Q: What does r²SCAN+rVV10 give for (2,4-dimethylpentadienyl)(ethylcyclopentadienyl)ruthenium adsorbed on amorphous SiO2 with 4.1 Si-CH3 per nm² (molecularly adsorbed at 0.69 per nm²) (remark: one small patch, and a learned potential made the glass)?
A: The sum of the net atomic Bader charges over the adsorbate is 0.02 e and the change in vacuum level on adsorption is -0.06 eV.

Q: What does r²SCAN+rVV10 give for Hf(NEt2)4 adsorbed on Ru(0001), with a full layer of H in fcc hollows (molecularly adsorbed at 0.63 per nm²) (remark: at best metastable, as a reacted form is lower in r2SCAN+rVV10)?
A: The sum of the net atomic Bader charges over the adsorbate is 0.15 e and the Δφ upon adsorption is -0.71 eV.

Task: estimate the r²SCAN+rVV10 result for ZnEt2 adsorbed on TiN(111), with a full layer of O in the places of the next N (molecularly adsorbed at 0.68 per nm²) (remark: an idealized termination).
Answer: sum of the net atomic Bader charges over the adsorbate 0.10 e and Δφ upon adsorption -0.18 eV

Q: What does r²SCAN+rVV10 give for Si2H6(ads) on surface-fluorinated monoclinic-phase HfO2(-111) with 18.3 F per 100 Å² (molecularly adsorbed at 0.76 per nm²) (remark: the surface is metastable, as it has a lower form; some Bader basins are ill defined)?
A: The sum of the net atomic Bader charges over the adsorbate is 0.10 e.

Q: What does r²SCAN+rVV10 give for MoCl5 adsorbed on β-Si3N4(0001) with 6.0 OH and 6.0 NH per nm² (coverage 0.67 per nm², intact) (remark: the surface is metastable, as it has a lower form; a bond of the surface opens)?
A: The sum of the net atomic Bader charges over the adsorbate is -0.29 e, the change in vacuum level on adsorption is 0.37 eV and the absolute net spin population of the adsorbate from Hirshfeld analysis is 1.01 μB.

Q: What does rev-vdW-DF2 give for Mo(N(CH3)2)4 adsorbed on Mo(110) precovered with 9.1 NH per nm² (A = 1.75 nm²) (remark: the layer rearranges into a higher form than its reference, and a lower one may exist)?
A: The Bader net charge Q_ads is -0.61 e, the work function shift upon adsorption is -0.27 eV and the highest harmonic vibrational frequency of the adsorbate is 3094 1/cm.

Q: What does r²SCAN+rVV10 give for AlMe2F adsorbed on bare Cu(111) (molecularly adsorbed at 1.14 per nm²)?
A: The sum of the net atomic Bader charges over the adsorbate is -0.01 e and the Δφ upon adsorption is -0.08 eV.

Task: estimate the r²SCAN+rVV10 result for AlEt3 adsorbed on AlN(0001), with NH2 on three in four of the top Al atoms and NH3 on the rest (molecularly adsorbed at 1.00 per nm²) (remark: the slab has an unscreened polarization field).
Answer: sum of the net atomic Bader charges over the adsorbate 0.00 e and change in vacuum level on adsorption 1.12 eV

Task: estimate the rev-vdW-DF2 result for CH2CH2OH adsorbed on Ni(111).
Answer: Bader net charge Q_ads -0.17 e, work function shift on adsorption at 1 adsorbate per 0.85 nm² -0.93 eV and highest harmonic vibrational frequency of the adsorbate 3588 1/cm

Task: estimate the rev-vdW-DF2 result for CHNH2 on a C54 TiSi2(131) surface terminated by both Si and Ti atoms (indexed with a < b < c).
Answer: Bader net charge Q_ads -1.11 e, work function shift on adsorption at 1 adsorbate per 1.11 nm² -0.66 eV and highest harmonic vibrational frequency of the adsorbate 3422 1/cm

Q: What does r²SCAN+rVV10 give for imidazole adsorbed on diamond(100)-(2×1), with one H on each dimer atom (molecularly adsorbed at 0.99 per nm²)?
A: The sum of the net atomic Bader charges over the adsorbate is 0.00 e and the change in vacuum level on adsorption is -0.05 eV.

Task: estimate the r²SCAN+rVV10 result for fluorinated α-Al2O3(0001) (15.3 bridging F/nm²) with adsorbed GeH4 (molecularly adsorbed at 0.73 per nm²).
Answer: sum of the net atomic Bader charges over the adsorbate 0.02 e and change in vacuum level on adsorption 0.01 eV

Q: What does rev-vdW-DF2 give for Ti(cyclo[CCHCHCHCH]) adsorbed on Si-terminated TiSi(210) (axes b < c < a)?
A: The Bader net charge Q_ads is -0.41 e, the work function shift on adsorption at 1 adsorbate per 0.97 nm² is -0.84 eV and the highest harmonic vibrational frequency of the adsorbate is 3128 1/cm.

Task: estimate the rev-vdW-DF2 result for adsorbed Ru(C2H4)Cl3 on Al-terminated RuAl(100) (remark: the program warned about an electronic state).
Answer: Bader net charge Q_ads -2.64 e, work function shift on adsorption at 1 adsorbate per 1.07 nm² 1.15 eV and highest harmonic vibrational frequency of the adsorbate 3087 1/cm

Task: estimate the rev-vdW-DF2 result for Rh(CH3C(O)CHC(CH2)O)(C2H4)2 adsorbed on Rh(111) precovered with 23.5 B per nm² (1.57 nm² cell) (remark: the surface itself rearranges; the layer rearranges into a lower form than its reference; the search may have missed a lower arrangement of the layer).
Answer: Bader net charge Q_ads -1.97 e, work function shift upon adsorption -1.00 eV and highest harmonic vibrational frequency of the adsorbate 3151 1/cm

Task: estimate the rev-vdW-DF2 result for Ir(cyclo[CCHCHCHCH])(CO)2 adsorbed on Al/Ir-terminated IrAl(110).
Answer: Bader net charge Q_ads -1.29 e, work function shift on adsorption at 1 adsorbate per 1.79 nm² -0.06 eV and highest harmonic vibrational frequency of the adsorbate 3134 1/cm

Q: What does rev-vdW-DF2 give for SiN(C(CH3)(NCH3))(CH3) adsorbed on Sc/Si-terminated ScSi(010) (axes c < a < b) (remark: the program warned about an electronic state)?
A: The Bader net charge Q_ads is -1.01 e, the work function shift on adsorption at 1 adsorbate per 1.16 nm² is -0.35 eV and the highest harmonic vibrational frequency of the adsorbate is 3065 1/cm.

Task: estimate the rev-vdW-DF2 result for SiBrN(CH3)2 surface species on an MoSi2(112) slab (tetragonal, Si-terminated).
Answer: Bader net charge Q_ads -0.36 e, work function shift on adsorption at 1 adsorbate per 1.24 nm² -0.62 eV and highest harmonic vibrational frequency of the adsorbate 3030 1/cm

Task: estimate the rev-vdW-DF2 result for COH(ads) on Pt(111).
Answer: Bader net charge Q_ads -0.03 e, work function shift on adsorption at 1 adsorbate per 1.29 nm² -0.37 eV and highest harmonic vibrational frequency of the adsorbate 3548 1/cm

Q: What does r²SCAN+rVV10 give for EtSH adsorbed on bare Si(100), with buckled dimers (p(2×2)) (molecularly adsorbed at 0.85 per nm²) (remark: at best metastable, as a reacted form is lower in r2SCAN+rVV10)?
A: The sum of the net atomic Bader charges over the adsorbate is -0.02 e and the change in vacuum level on adsorption is -0.73 eV.

Q: What does rev-vdW-DF2 give for Ni(CH2CHCH2)(CH2CCH2) adsorbed on Ni-terminated δ-Ni2Si(100) (axes b < a < c)?
A: The Bader net charge Q_ads is -0.55 e, the work function shift on adsorption at 1 adsorbate per 1.05 nm² is -0.55 eV and the highest harmonic vibrational frequency of the adsorbate is 3067 1/cm.

Q: What does rev-vdW-DF2 give for Ni(CH3CH(CH3)NC(CH3)NC(CH3)CH3)(iPr-amd) adsorbed on Al/Ni-terminated NiAl(110) (iPr-amd: N,N'-diisopropylacetamidinate) (remark: some starts fell apart, so it may be short-lived)?
A: The Bader net charge Q_ads is -2.09 e, the work function shift on adsorption at 1 adsorbate per 1.64 nm² is -1.52 eV and the highest harmonic vibrational frequency of the adsorbate is 3107 1/cm.

Task: estimate the rev-vdW-DF2 result for Ir(Me-amd) adsorbed on Si-terminated IrSi(011) (axes b < a < c) (Me-amd: N,N'-dimethylacetamidinate).
Answer: Bader net charge Q_ads -1.08 e, work function shift on adsorption at 1 adsorbate per 1.57 nm² -0.95 eV and highest harmonic vibrational frequency of the adsorbate 3079 1/cm

Task: estimate the rev-vdW-DF2 result for [CH3][N]1[Si]2[N]([CH3])[C]12[CH3] adsorbed on Ir(111).
Answer: Bader net charge Q_ads 1.27 e, work function shift on adsorption at 1 adsorbate per 1.03 nm² -2.17 eV and highest harmonic vibrational frequency of the adsorbate 3057 1/cm

Task: estimate the rev-vdW-DF2 result for C2H5 adsorbed on N-terminated ε-TaN(10-11).
Answer: Bader net charge Q_ads -0.46 e, work function shift on adsorption at 1 adsorbate per 1.12 nm² -0.47 eV and highest harmonic vibrational frequency of the adsorbate 3033 1/cm

Q: What does r²SCAN+rVV10 give for SiH2Cl2 adsorbed on bare wurtzite ZnO(10-10) (coverage 0.75 per nm², intact) (remark: partly dissociated, with a bond stretched by over 18%; a bond of the surface opens)?
A: The sum of the net atomic Bader charges over the adsorbate is 0.22 e and the change in vacuum level on adsorption is 0.30 eV.

Q: What does rev-vdW-DF2 give for Ni(CH2CHCH2)Cp adsorbed on Si-terminated NiSi2(111) precovered with 5.2 I per nm² (A = 1.15 nm²)?
A: The Bader net charge Q_ads is -0.19 e, the work function shift upon adsorption is -0.91 eV and the highest harmonic vibrational frequency of the adsorbate is 3162 1/cm.

Task: estimate the r²SCAN+rVV10 result for SiMe4 adsorbed on a free monolayer of MoS2 (molecularly adsorbed at 0.72 per nm²).
Answer: sum of the net atomic Bader charges over the adsorbate 0.00 e and change in vacuum level on adsorption -0.05 eV

Task: estimate the rev-vdW-DF2 result for CH3N(CH2)CH2CH2N(CH3)CH3 adsorbed on Si-terminated CoSi2(111).
Answer: Bader net charge Q_ads -0.41 e, work function shift on adsorption at 1 adsorbate per 1.12 nm² -1.85 eV and highest harmonic vibrational frequency of the adsorbate 3041 1/cm

Task: estimate the r²SCAN+rVV10 result for HBr on an otherwise clean W(110) surface (molecularly adsorbed at 0.88 per nm²) (remark: at best metastable, as a reacted form is lower in r2SCAN+rVV10).
Answer: sum of the net atomic Bader charges over the adsorbate -0.06 e and Δφ upon adsorption -0.57 eV

Q: What does rev-vdW-DF2 give for CH adsorbed on Si-terminated HfSi(210) (axes b < c < a)?
A: The Bader net charge Q_ads is -1.54 e, the work function shift on adsorption at 1 adsorbate per 1.07 nm² is 0.01 eV and the highest harmonic vibrational frequency of the adsorbate is 3000 1/cm.

Q: What does rev-vdW-DF2 give for CH3CH2CH2C on Al-terminated γ-TiAl(110)?
A: The Bader net charge Q_ads is -1.80 e, the work function shift on adsorption at 1 adsorbate per 1.37 nm² is -0.28 eV and the highest harmonic vibrational frequency of the adsorbate is 3013 1/cm.